DFT results

crystal  space group  functional  magnetic moment [Bohr magnetons per atom]
Hf3Rh2C2  I4/mmm  r²SCAN  0.00
Bi₄Ge₃O₁₂  I4̄3d  r²SCAN  0.00
Zr2MoIn  Fm-3m  r²SCAN  0.00
lanthanum nickel indium boride La₄Ni₂InB₆  R3̄m  r²SCAN  0.00